Within LAK on r2SCAN geometries, an O atom (bonded to 4 In; to 3 In and 1 Zn without the defect; 2.08 Å from the defect) at an O vacancy holding one H (charge +1; as H on metal; the missing O was bonded to 3 In; nearest metals In at 2.1 Å, In at 2.2 Å, In at 2.5 Å, Zn at 3.1 Å and Zn at 3.1 Å) in amorphous InZnO_x (In/Zn = 2/1) (remark: such values missed their lab check; a learned potential made the glass) is found to have a quadrupole coupling C_Q of ¹⁷O of 3.18 MHz.
Within HSE06 on r2SCAN geometries, an O atom (bonded to 2 In and 1 Ga; 3.71 Å from the defect) at an O vacancy holding one H (charge -1; as H on metal; the missing O was bonded to 3 In and 1 Ga; nearest metals In at 1.9 Å, Ga at 2.1 Å, In at 2.1 Å, In at 2.6 Å and In at 3.3 Å) in amorphous InGaO_x (In/Ga = 2/1) (remark: such values missed their lab check; a learned potential made the glass; the structure isn't a minimum in HSE06; it may ionize in a larger cell; metals trap two of the electrons, and in HSE06 such forms are almost never as stable as charge +1) is found to have a quadrupole coupling C_Q of ¹⁷O of 5.49 MHz.
Within r²SCAN, an O atom (bonded to 3 Ga; 3.79 Å from the defect) at interstitial H (charge +1; as a hydroxyl; nearest metals Ga at 2.4 Å, Ga at 2.4 Å, Ga at 2.6 Å, Zn at 2.7 Å and Zn at 3.1 Å) in amorphous Ga-Zn oxide (Ga:Zn = 5:1) (remark: such values missed their lab check; a learned potential made the glass) is found to have a quadrupole coupling C_Q of ¹⁷O of 4.26 MHz and a field-gradient asymmetry η of 0.88.
An O atom (neighbours Ga at 1.85 Å (which has 4 O), Ga at 1.87 Å (4 O), Ga at 2.04 Å (5 O); 2.33 Å from the defect) at interstitial H (charge -1; as H on metal; nearest metals Ga at 1.5 Å, Ga at 2.7 Å, Ga at 2.9 Å, In at 3.2 Å and Ga at 3.3 Å) in amorphous InGaO_x (In/Ga = 1/5) was studied in r²SCAN (remark: such values missed their lab check; a learned potential made the glass; usually not the lowest form at this charge; includes a lasting rearrangement of the glass), where its quadrupole coupling C_Q of ¹⁷O equals 5.13 MHz and its field-gradient asymmetry η equals 0.63.